| Crystal | Space group | Theory | Calculated E_gap [eV] |
|---|---|---|---|
| K₂NaCl₃ | I4/mmm, tetragonal | HSE06@PBE | 6.11 |